When the CsZnBr3 (001) surface (space group C2/m, No. 12) (d_slab = 5.8 Å) is calculated with HSE06, the calculated smallest direct gap is 5.490 eV.

We ran r2SCAN on O substituting for N (next to 4 Al and 2 Ga) in Ga2Al5N7 (space group C2/m) (1 in 21) and found that its cell parameter a is 9.202 angstrom, its b is 4.088 angstrom, its unit-cell parameter c is 6.532 angstrom, its mean dopant-site bond length (CN = 6) is 2.130 angstrom and its change in cell volume per atom is 1.393 %.

We ran r2SCAN+SOC on Zr substituting for Au in B11 TiAu (space group P4/nmm) (1 in 16) (remark: doubtful: it includes the strain energy of another functional's geometry) and found that its substitutional energy is 1.41 eV.

When K substituting for Rb (9-fold site) in Rb4CdP2 (space group R-3m) (1 in 16) is calculated with HSE06, the calculated largest energy gap near the Fermi level is 1.293 eV and the calculated occupied-unoccupied gap is 1.293 eV.

When a bismuth dopant on a tellurium site (Bi_Te) in 1T-NbTe2 (space group P-3m1, No. 164) (5.56% Bi-doped) is calculated with r2SCAN+D3(BJ) (remark: doubtful: the cells may differ in a second way, such as a distortion that only some of them made, so their differences needn't come from the stated change), the DOS near E_F (about ±0.4 eV) is 0.451 states/eV per atom.

We ran HISS on NbNiSn (space group P63/mmc, No. 194) and found that its DOS near E_F (about ±0.4 eV) is 0.408 states/eV per atom.

When the AgSn2Bi (001) surface (space group Cmcm, No. 63) (d_slab = 17.1 Å) is calculated with GAM, the DOS near E_F (about ±0.2 eV) is 0.501 states/eV per atom.

When an iodine dopant on a sulfur site (I_S) in chalcopyrite CuInS2 (space group I-42d, No. 122) (substituted fraction x = 1/16) is calculated with r2SCAN, the cell parameter a is 5.579 angstrom, the unit-cell parameter c is 11.30 angstrom, the mean dopant-site bond length (CN = 4) is 2.906 angstrom and the change in cell volume per atom is 3.652 %.

We ran PET-OMat-S (machine-learned potential) on CoAu3Cu2Sn6 (space group C2/m, No. 12) and found that its softest optical mode frequency at q = 0 (negative if unstable) is 36.17 cm^-1.

When a hafnium dopant on an yttrium site (Hf_Y) in a sheet of Y2CI2 (substituted fraction x = 1/14) is calculated with r2SCAN (remark: doubtful), the work function is 4.30 eV.

When a sodium dopant on a titanium site (Na_Ti) in D019 Ti3In (space group P63/mmc, No. 194) (16.7% Na-doped) is calculated with HSE06, the DOS near E_F (about ±0.4 eV) is 0.851 states/eV per atom.

When an aluminum dopant on a cadmium site (Al_Cd) in Rb2CaCdF6 (space group Fm-3m, No. 225) (substituted fraction x = 1/4) is calculated with r2SCAN, the cell parameter a is 8.834 angstrom, the mean dopant-site bond length (CN = 6) is 1.858 angstrom and the change in cell volume per atom is -0.988 %.